Computed values

| crystal | space group | case | theory | remark | result |
|---|---|---|---|---|---|
| CdK₂GeSe₄ (100) surface | I-42m | film 4.0 angstroms in thickness | r²SCAN | - | surface energy σ 0.26 J/m2 |
| MnCd₄Se₄Te | I-4 | neutral Te-on-Se antisite defect, 30-atom supercell, elemental reference states | GGA-PBEsol | - | energy of formation 0.50 eV |
| ThZrN2I2 | P4mm | - | rev-vdW-DF2 | - | directional harmonic mean hole mass ⟨1/m_h*⟩⁻¹ 0.488 m_e; ΔE_mix vs. P4/nmm ThNI and P4/nmm ZrNI 43.90 meV atom⁻¹ |
| YGeS (100) surface | I4/mmm | film 5.6 angstroms in thickness | r²SCAN | - | average distance from each atom to its closest neighbor 2.636 Å; slab thickness d between the centres of the outermost atoms 4.064 Å; smallest interatomic separation 2.461 Å |
| RhTa (101) surface | P4/mmm | film 4.6 angstroms in thickness | DFT-LDA | - | WF 4.99 eV |
| V₂TiN | P4/nmm | Mn at the Ti position, 1 out of 8 | r²SCAN | doubtful | substitutional energy 2.46 eV |
| μ-phase Ni₆Ta₇ (10-11) surface | - | film 4.2 angstroms in thickness | GGA-PBEsol | - | mean density of states in a window of roughly ±0.2 eV centred on E_F 1.032 states/eV per atom |
| Al₃Cu₂NiHf₂Sc | Amm2 | neutral Al-on-Ni antisite defect, 36-atom supercell | MS-B86bl | - | mean density of states in a window of roughly ±0.4 eV centred on E_F 0.542 states/eV per atom |